At the r²SCAN level, P substituting for O (next to 2 Ni) in Y2Ni2O7 (space group Fd-3m) (1 in 28) shows a M_tot per cell of 5 μB and a largest on-site spin moment of 0.890 μB. According to MACE-MPA-0 (machine-learned potential), neutral H in an interstitial position (H_{i}) in TaWS3Se (space group Pm) (24-atom cell, chemical potentials of the pure elements) (remark: doubtful: it includes the strain energy of another functional's geometry) has a formation energy E_f of 0.05 eV.